Calculations on FeLi₃S₄ (space group I4̄2m) with PBE yield a net magnetic moment μ of 0.12 Bohr magnetons per atom.
Calculations on CrS₃Sc (space group R3̄) with r²SCAN yield a V_avg (vs. Li, lower cutoff 0.05 V) of 0.92 V, a capacity for lithium uptake on discharge to 0.05 V of 833 mAh/g and a volume change on Li uptake down to 0.05 V of 84 %.
With spin-polarised G0W0 from HSE06, we obtain for O₄SbV (space group Cmmm) (start: HSE06) a height of the lowest empty d state above the conduction band bottom from one-shot GW on top of HSE06 of 0.61 eV.
Calculations on FeGeMn₈ (space group P4/nmm) with r²SCAN yield a maximum local magnetic moment of 3.70 μB, a magnetization of 0.76 T, a magnitude of the spin polarization at the Fermi level of 1 % and a ferromagnetic stabilization energy relative to the lowest competing magnetic order of -166 meV per magnetic atom.
Calculations on AlF₅Rb₂ (space group P4/mmm) with HSE06 yield a net magnetic moment μ of 0.00 Bohr magnetons per atom.
Calculations on BeCa₂N₂ (space group Ibam) with HSEsol yield a calculated band gap Eg of 2.68 eV.
With r2SCAN+U, we obtain for Mn2O3(OH) (space group Ima2) a density of 4.05 g/cm³ and a decomposition energy (negative if stable) of 80 meV per atom.
With r²SCAN, we obtain for Au₅CsK₂ (space group P6₃/mmc) a net magnetic moment μ of 0.00 Bohr magnetons per atom.
Calculations on MgTe (space group F4̄3m) with PBEsol yield an E_form of -0.82 eV per atom. Measurements on MgTe (wurtzite, P63mc) find a formation enthalpy of -209.3 kJ/mol (298 K).
With r2SCAN+U, we obtain for F₉Ni₂Rb₂ (space group Pm3̄m) a density of 3.65 g/cm³ and a decomposition energy (negative if stable) of 114 meV per atom.
With r2SCAN+U, we obtain for Br₄Na₂V (space group Cmmm) a density of 3.49 g/cm³ and a decomposition energy (negative if stable) of 9 meV per atom.
With PBE, we obtain for Cs₅FeO₄ (space group I4̄) a maximum local magnetic moment of 3.35 μB, a magnetization of 0.00 T, a magnitude of the spin polarization at the Fermi level of 0.0 % and a ferromagnetic stabilization energy relative to the lowest competing magnetic order of -9 meV per magnetic atom.
With r2SCAN+rVV10, we obtain for C₂Cl₂O₂Os (space group C2/c) a density of 4.19 g/cm³, a decomposition energy (negative if stable) of -34 meV per atom and a cohesive energy Ec of 5.49 eV per atom.
With r2SCAN+U, we obtain for F₄MnRb₂ (space group I4/mmm) an average volume per atom of 17.8 Å³/atom.
With r2SCAN+rVV10, we obtain for PtSi2O6 (space group C2/m) an E_form of -2.15 eV per atom.
With GW (G0W0 from r2SCAN), we obtain for Li5ON (space group R-3m) (start: r²SCAN) a calculated band gap Eg of 4.05 eV.